Calculated properties

gas-phase dissociative electron attachment e⁻ + RuCp(CO)2 → RuCp(CO)⁻ + CO
functional: ωB97M-V//ωB97X-D3(BJ)
remark: not checked against measurements
thermochemical reaction threshold ΔE(0 K): 1.03 eV